Simulation summary

- Nb2ZrGeO8 [I-42m]: r²SCAN near-Fermi-level density of states (DOS, window half-width ≈ 0.4 eV) 0.485 states/eV per atom
- Ta2NbW2Al4 [C2/m]: r²SCAN near-Fermi-level density of states (DOS, window half-width ≈ 0.2 eV) 0.445 states/eV per atom
- Pt5SSe4Te5 [P3m1]: rev-vdW-DF2 near-Fermi-level density of states (DOS, window half-width ≈ 0.4 eV) 0.385 states/eV per atom
- CS2 (carbon disulfide) [Pbcn]: HSE06+D3 computed Eg (direct) 4.103 eV, orientationally averaged effective hole mass (harmonic average) 1.371 mₑ